Task: estimate the MACE-MPA-0+D3(BJ) (machine-learned potential) result for SrO4Br2 in Ccce (remark: without LO-TO splitting).
Answer: highest zone-center phonon 701 cm⁻¹

Task: estimate the PET-MAD-S 1.6 (machine-learned potential) result for Pb3CdS2Se2 in R3m (sheared by +1.2% between the [11-20] and [1-100] axes) (remark: without LO-TO splitting).
Answer: highest zone-center phonon 240 cm⁻¹

Task: estimate the GGA-PBEsol result for BaSrAuP in F-43m (remark: without LO-TO splitting).
Answer: highest zone-center phonon 152 cm⁻¹

Task: estimate the r²SCAN result for L12 FePt3 in Pm-3m (biaxially strained by +0.8% in the (001) plane) (remark: not the ground state; without LO-TO splitting).
Answer: highest zone-center phonon 187 cm⁻¹

Task: estimate the PET-MAD-S 1.6 (machine-learned potential) result for Mg2HgZnSe4 in P-4m2 (remark: without LO-TO splitting).
Answer: highest zone-center phonon 331 cm⁻¹

Task: estimate the optB88-vdW result for ScTi2InC in P4/mmm (remark: without LO-TO splitting).
Answer: highest zone-center phonon 597 cm⁻¹

Q: What does GGA-PBEsol give for Hf2AlC MAX phase (constrained to the Hf2GaC lattice) (remark: without LO-TO splitting)?
A: The highest zone-center phonon is 617 cm⁻¹.

Q: What does SevenNet-l3i5 (machine-learned potential) give for B5N4Sb in I-4m2 (remark: without LO-TO splitting)?
A: The highest zone-center phonon is 1096 cm⁻¹.

Q: What does HSE06 give for MgAg4Sn in F-43m (remark: without LO-TO splitting)?
A: The highest zone-center phonon is 243 cm⁻¹.

Q: What does r2SCAN+rVV10 give for Nb3Se2Te4 in P3m1 (at 1 GPa) (remark: without LO-TO splitting)?
A: The highest zone-center phonon is 280 cm⁻¹.

Task: estimate the GGA-PBEsol result for Si7C in P-4m2 (biaxially strained by -0.8% in the (110) plane) (remark: without LO-TO splitting).
Answer: highest zone-center phonon 570 cm⁻¹

Task: estimate the r²SCAN result for LaYS2 in R-3m (remark: without LO-TO splitting).
Answer: highest zone-center phonon 277 cm⁻¹

Q: What does optPBE-vdW give for KHCl2 in R-3m (remark: without LO-TO splitting)?
A: The highest zone-center phonon is 734 cm⁻¹.

Q: What does HSE06 give for MgSiPAs in I212121 (remark: without LO-TO splitting)?
A: The highest zone-center phonon is 477 cm⁻¹.

Task: estimate the HSE06+D3(BJ) result for Ca2GaAl in R3m (constrained to the Ba2GaAl lattice) (remark: doubtful: differences from other cells or methods may come from unequal k-meshes, smearings or other settings; without LO-TO splitting).
Answer: highest zone-center phonon 321 cm⁻¹

Q: What does GGA-PBEsol give for Rb2PdF2Br2 in Pmm2 (remark: without LO-TO splitting)?
A: The highest zone-center phonon is 428 cm⁻¹.

Q: What does r²SCAN give for MgMnCo2 in P4/mmm (biaxially strained by -0.75% in the (001) plane) (remark: without LO-TO splitting)?
A: The highest zone-center phonon is 296 cm⁻¹.

Q: What does r²SCAN give for LiHgBiF6 in P3 (-0.5% [0001] uniaxial strain) (remark: without LO-TO splitting)?
A: The highest zone-center phonon is 415 cm⁻¹.

Q: What does HISS give for Nb2Ru in P-3m1 (under 6 GPa pressure) (remark: without LO-TO splitting)?
A: The highest zone-center phonon is 275 cm⁻¹.

Task: estimate the r²SCAN result for ZnHg3TeSe3 in Cm (remark: without LO-TO splitting).
Answer: highest zone-center phonon 200 cm⁻¹

Task: estimate the GGA-PBEsol result for Hf2Sn in I4/mcm (remark: without LO-TO splitting).
Answer: highest zone-center phonon 258 cm⁻¹

Q: What does r²SCAN give for HfSb2 in I4/mcm (remark: without LO-TO splitting)?
A: The highest zone-center phonon is 196 cm⁻¹.

Task: estimate the GGA-PBEsol result for Zn3S2Se in Pmn21 (remark: without LO-TO splitting).
Answer: highest zone-center phonon 334 cm⁻¹

Task: estimate the r²SCAN result for SrCaZnAs2 in Cmc21 (remark: without LO-TO splitting).
Answer: highest zone-center phonon 257 cm⁻¹